First-principles data

At the harmonic transition-state theory on optB88-vdW//rev-vdW-DF2 level, decomposition of adsorbed MoH(CO)<sub>3</sub> to adsorbed MoH(CO)<sub>2</sub> and adsorbed CO on the Mo(110) surface (remark: the same calculation in rev-vdW-DF2 missed its lab check on barriers) shows a lg(k<sub>fwd</sub>/s⁻¹) at 200 °C of 10.6, a lg(k<sub>fwd</sub>/s⁻¹) at 300 °C of 11.0, a lg(k<sub>fwd</sub>/s⁻¹) at 400 °C of 11.2 and a log10 k<sub>b</sub> (s⁻¹ per site, unit coverages) at 300 °C of 8.8.
At the harmonic transition-state theory on rev-vdW-DF2 level, the reaction Ti(CH3)2Cp2* → Ti(CH3)2(Cp)* + (Cp)* on Si-terminated C54-TiSi2(111) (remark: this method missed its lab check on barriers; a much lower path may exist; DFT didn't follow the whole path) shows a lg(k<sub>fwd</sub>/s⁻¹) at 200 °C of 1.8, a lg(k<sub>fwd</sub>/s⁻¹) at 300 °C of 3.8, a lg(k<sub>fwd</sub>/s⁻¹) at 400 °C of 5.2 and a reactive sticking coefficient at 300 °C (log10) of -8.1.
At the harmonic transition-state theory on rev-vdW-DF2 level, the reaction Co(acac)2* → Co(acac)* + acac* on Al/Co-terminated CoAl(110) precovered with 5.0 CH3 per nm² (1.6 nm² cell, acac: acetylacetonate) (remark: this method missed its lab check on clean surfaces' barriers; the layer rearranges into a higher form than its reference, and a lower one may exist; getting through the layer probably has a higher barrier; only an estimate, as no saddle converged; may be too fast, as any rise to the separated fragments isn't counted) shows a lg(k<sub>fwd</sub>/s⁻¹) at 200 °C of 7.8, a lg(k<sub>fwd</sub>/s⁻¹) at 300 °C of 8.5, a lg(k<sub>fwd</sub>/s⁻¹) at 400 °C of 9.0 and a log10 of the reactive uptake coefficient at 300 °C, excluding site blocking by the layer of -1.5.
At the harmonic transition-state theory on optB88-vdW//rev-vdW-DF2 level, CHC* → C2* + H* on Hf/N-terminated HfN(100) (remark: the same calculation in rev-vdW-DF2 missed its lab check on barriers; the program warned about an electronic state) shows a lg(k<sub>fwd</sub>/s⁻¹) at 200 °C of -1.8, a lg(k<sub>fwd</sub>/s⁻¹) at 300 °C of 0.8, a lg(k<sub>fwd</sub>/s⁻¹) at 400 °C of 2.6 and a log10 k<sub>b</sub> (s⁻¹ per site, unit coverages) at 300 °C of 2.1.
According to harmonic transition-state theory on r²SCAN+rVV10//rev-vdW-DF2, the surface reaction WO<sub>2</sub>(CH<sub>3</sub>)Cl(ads) + H(ads) → WO<sub>2</sub>Cl(ads) + CH<sub>4</sub>(ads) on W(110) (remark: the same calculation in rev-vdW-DF2 missed its lab check on barriers; the saddle is only one stage's, and another may be higher; DFT didn't follow the whole path) has a log10 of the forward rate constant in s⁻¹ at 200 °C, per site at unit coverages of -1.7, a log10 of the forward rate constant in s⁻¹ at 300 °C, per site at unit coverages of 0.8, a log10 of the forward rate constant in s⁻¹ at 400 °C, per site at unit coverages of 2.6 and a log10 k<sub>b</sub> (s⁻¹ per site, unit coverages) at 300 °C of 2.8.
At the harmonic transition-state theory on rev-vdW-DF2 level, the reaction cyclo[C(CH3)(O)CHCHCHCH]* → (MeCp)* + O* on Ir(211) (remark: this method missed its lab check on barriers) shows a lg(k<sub>fwd</sub>/s⁻¹) at 200 °C of 2.1, a lg(k<sub>fwd</sub>/s⁻¹) at 300 °C of 4.0, a lg(k<sub>fwd</sub>/s⁻¹) at 400 °C of 5.4 and a log10 k<sub>b</sub> (s⁻¹ per site, unit coverages) at 300 °C of -4.7.
According to harmonic transition-state theory on RPBE//rev-vdW-DF2, C<sub>2</sub>H<sub>5</sub>* → C<sub>2</sub>H<sub>4</sub>* + H* on Cu(111) has a lg(k<sub>fwd</sub>/s⁻¹) at 200 °C of 4.8, a lg(k<sub>fwd</sub>/s⁻¹) at 300 °C of 6.2, a lg(k<sub>fwd</sub>/s⁻¹) at 400 °C of 7.2 and a log10 k<sub>b</sub> (s⁻¹ per site, unit coverages) at 300 °C of 7.0.
At the harmonic transition-state theory on rev-vdW-DF2 level, the reaction SiH3N(C(CH3)(NCH(CH3)2))(CH(CH3)2)* → SiH2N(C(CH3)(NCH(CH3)2))(CH(CH3)2)* + H* on Co/Si-terminated CoSi(100) (remark: this method missed its lab check on barriers; it probably has a faster way to split) shows a lg(k<sub>fwd</sub>/s⁻¹) at 200 °C of 8.3, a lg(k<sub>fwd</sub>/s⁻¹) at 300 °C of 9.2, a lg(k<sub>fwd</sub>/s⁻¹) at 400 °C of 9.9, a log10 k<sub>b</sub> (s⁻¹ per site, unit coverages) at 300 °C of 7.4 and a reactive sticking coefficient at 300 °C (log10) of 0.0.
According to harmonic transition-state theory on RPBE//rev-vdW-DF2, the surface reaction CHCHCCH(ads) + O(ads) → CHCHCC(ads) + OH(ads) on Ru(10-15) has a log10 of the forward rate constant in s⁻¹ at 200 °C, per site at unit coverages of 1.4, a log10 of the forward rate constant in s⁻¹ at 300 °C, per site at unit coverages of 3.5, a log10 of the forward rate constant in s⁻¹ at 400 °C, per site at unit coverages of 5.0 and a log10 k<sub>b</sub> (s⁻¹ per site, unit coverages) at 300 °C of 3.0.
According to harmonic transition-state theory on r²SCAN+rVV10//rev-vdW-DF2, the reaction H2O* + Cl* → HCl* + OH* on Rh(111) (remark: the same calculation in rev-vdW-DF2 missed its lab check on barriers; only an estimate, as no saddle converged; the slab's lower magnetic state isn't used) has a log10 of the forward rate constant in s⁻¹ at 200 °C, per site at unit coverages of -3.7, a log10 of the forward rate constant in s⁻¹ at 300 °C, per site at unit coverages of -0.9, a log10 of the forward rate constant in s⁻¹ at 400 °C, per site at unit coverages of 1.1 and a log10 k<sub>b</sub> (s⁻¹ per site, unit coverages) at 300 °C of 11.2.
At the harmonic transition-state theory on r²SCAN+rVV10//rev-vdW-DF2 level, cyclo[CH<sub>2</sub>CH<sub>2</sub>CH<sub>2</sub>CH<sub>2</sub>CHCH](ads) → cyclo[CH<sub>2</sub>CH<sub>2</sub>CH<sub>2</sub>CHCHCH](ads) + H(ads) over Al-terminated Al<sub>3</sub>Ti (110) (remark: the same calculation in rev-vdW-DF2 missed its lab check on barriers) shows a lg(k<sub>fwd</sub>/s⁻¹) at 200 °C of 1.6, a lg(k<sub>fwd</sub>/s⁻¹) at 300 °C of 3.5, a lg(k<sub>fwd</sub>/s⁻¹) at 400 °C of 4.8 and a reactive sticking coefficient at 300 °C (log10) of -7.8.
According to harmonic transition-state theory on RPBE//rev-vdW-DF2, the surface reaction Al(CH<sub>3</sub>CH(CH<sub>2</sub>)CH<sub>3</sub>)2I(ads) → Al(CH<sub>3</sub>CH(CH<sub>2</sub>)CH<sub>3</sub>)2(ads) + I(ads) on Al<sub>3</sub>Ta(110) with Al termination (remark: a lower path, on which other bonds change too, may exist) has a lg(k<sub>fwd</sub>/s⁻¹) at 200 °C of 6.7, a lg(k<sub>fwd</sub>/s⁻¹) at 300 °C of 7.8, a lg(k<sub>fwd</sub>/s⁻¹) at 400 °C of 8.6, a log10 k<sub>b</sub> (s⁻¹ per site, unit coverages) at 300 °C of 7.1 and a reactive sticking coefficient at 300 °C (log10) of -9.8.
According to harmonic transition-state theory on RPBE//rev-vdW-DF2, the reaction Mo((CH3)3CNH)((CH3)3CN)(NH)* → Mo((CH3)3CN)2(NH)* + H* on Mo/N-terminated β-Mo2N(001) has a lg(k<sub>fwd</sub>/s⁻¹) at 200 °C of 2.9, a lg(k<sub>fwd</sub>/s⁻¹) at 300 °C of 4.7, a lg(k<sub>fwd</sub>/s⁻¹) at 400 °C of 6.0 and a log10 k<sub>b</sub> (s⁻¹ per site, unit coverages) at 300 °C of 2.7.
At the harmonic transition-state theory on RPBE//rev-vdW-DF2 level, the reaction EtCpH* → (EtCp)* + H* on Co/Si-terminated CoSi2(110) (EtCpH: 1-ethylcyclopentadiene) (remark: the reactant is unbound in this method, so this means little) shows a lg(k<sub>fwd</sub>/s⁻¹) at 200 °C of 5.8, a lg(k<sub>fwd</sub>/s⁻¹) at 300 °C of 7.1 and a lg(k<sub>fwd</sub>/s⁻¹) at 400 °C of 8.1.
According to harmonic transition-state theory on rev-vdW-DF2, the reaction AlH(EtCp)* → Al(EtCp)* + H* on Al-terminated RuAl(100) (remark: this method missed its lab check on barriers) has a lg(k<sub>fwd</sub>/s⁻¹) at 200 °C of 6.6, a lg(k<sub>fwd</sub>/s⁻¹) at 300 °C of 7.8, a lg(k<sub>fwd</sub>/s⁻¹) at 400 °C of 8.7 and a log10 k<sub>b</sub> (s⁻¹ per site, unit coverages) at 300 °C of 13.1.
At the harmonic transition-state theory on rev-vdW-DF2 level, SiI<sub>2</sub>CH<sub>2</sub>CHCH<sub>2</sub>* → CH<sub>2</sub>CHCH<sub>2</sub>* + SiI<sub>2</sub>* on Ni/Si-terminated NiSi(111) (remark: this method missed its lab check on barriers; no saddle was found on the path) shows a lg(k<sub>fwd</sub>/s⁻¹) at 200 °C of -0.7, a lg(k<sub>fwd</sub>/s⁻¹) at 300 °C of 1.8 and a lg(k<sub>fwd</sub>/s⁻¹) at 400 °C of 3.6.
At the harmonic transition-state theory on rev-vdW-DF2 level, Ir(CH<sub>2</sub>CHCH<sub>2</sub>)<sub>2</sub>* → Ir(CH<sub>2</sub>CHCH<sub>2</sub>)(CH<sub>2</sub>CHCH)* + H* on Al/Ir-terminated IrAl(110) (remark: this method missed its lab check on barriers; a bond is so stretched that an adsorbate may be little more than its pieces) shows a lg(k<sub>fwd</sub>/s⁻¹) at 200 °C of 12.6, a lg(k<sub>fwd</sub>/s⁻¹) at 300 °C of 12.6 and a lg(k<sub>fwd</sub>/s⁻¹) at 400 °C of 12.6.
At the harmonic transition-state theory on RPBE//rev-vdW-DF2 level, the surface reaction Pt(CH<sub>3</sub>)<sub>2</sub>(ads) + H(ads) → Pt(CH<sub>3</sub>)(ads) + CH<sub>4</sub>(ads) on Pt(111) shows a log10 of the forward rate constant in s⁻¹ at 200 °C, per site at unit coverages of 3.8, a log10 of the forward rate constant in s⁻¹ at 300 °C, per site at unit coverages of 5.4, a log10 of the forward rate constant in s⁻¹ at 400 °C, per site at unit coverages of 6.5 and a log10 k<sub>b</sub> (s⁻¹ per site, unit coverages) at 300 °C of 3.0.
At the harmonic transition-state theory on RPBE//rev-vdW-DF2 level, Al(CH<sub>3</sub>CH(CH<sub>2</sub>)CH<sub>3</sub>)2Cl* → Al(CH<sub>3</sub>CH(CH<sub>2</sub>)CH<sub>3</sub>)2* + Cl* on the Al/Sc-terminated Al<sub>3</sub>Sc(111) surface (remark: no saddle, as the path falls straight to the products) shows a lg(k<sub>fwd</sub>/s⁻¹) at 200 °C of 10.0, a lg(k<sub>fwd</sub>/s⁻¹) at 300 °C of 10.5, a lg(k<sub>fwd</sub>/s⁻¹) at 400 °C of 10.8, a log10 k<sub>b</sub> (s⁻¹ per site, unit coverages) at 300 °C of 8.6 and a reactive sticking coefficient at 300 °C (log10) of -6.2.
According to harmonic transition-state theory on r²SCAN+rVV10//rev-vdW-DF2, the reaction SiOH* → OH* + Si* on Si-terminated tetragonal MoSi2(112) (remark: the same calculation in rev-vdW-DF2 missed its lab check on barriers; the surface itself rearranges) has a lg(k<sub>fwd</sub>/s⁻¹) at 200 °C of 3.8, a lg(k<sub>fwd</sub>/s⁻¹) at 300 °C of 5.3 and a lg(k<sub>fwd</sub>/s⁻¹) at 400 °C of 6.4.
According to harmonic transition-state theory on RPBE//rev-vdW-DF2, the reaction cyclo[C(CH2CH3)(SiI3)CHCHCHCH]* → (EtCp)* + SiI3* on Ni-terminated δ-Ni2Si(100) (axes b < a < c) (remark: the path may rise further; only an estimate, as no saddle converged; further bonds break past the saddle) has a lg(k<sub>fwd</sub>/s⁻¹) at 200 °C of 5.6, a lg(k<sub>fwd</sub>/s⁻¹) at 300 °C of 6.7, a lg(k<sub>fwd</sub>/s⁻¹) at 400 °C of 7.5, a log10 k<sub>b</sub> (s⁻¹ per site, unit coverages) at 300 °C of -11.4 and a reactive sticking coefficient at 300 °C (log10) of -10.5.
At the harmonic transition-state theory on optB88-vdW//rev-vdW-DF2 level, the reaction Ru(cyclo[C(CHCH3)CHCHCHCH])* → Ru* + cyclo[C(CHCH3)CHCHCHCH]* on Ru/Si-terminated CsCl-type RuSi(110) (remark: the same calculation in rev-vdW-DF2 missed its lab check on barriers) shows a lg(k<sub>fwd</sub>/s⁻¹) at 200 °C of -6.9, a lg(k<sub>fwd</sub>/s⁻¹) at 300 °C of -3.4, a lg(k<sub>fwd</sub>/s⁻¹) at 400 °C of -0.9 and a log10 k<sub>b</sub> (s⁻¹ per site, unit coverages) at 300 °C of 7.8.